Calculated properties

SrZrO2I2 (P4mm, tetragonal)
functional: PBE+D3(BJ)
remark: doubtful
hole mass (harmonic mean over directions): 0.703 m_e

SnGeO4 (Pmn21), -1% uniaxial strain along [100]
functional: PBEsol
hole mass (harmonic mean over directions): 1.420 m_e
energy relative to the unstrained cell: 1.180 meV/atom
uniaxial stress, positive in tension: -3.283 GPa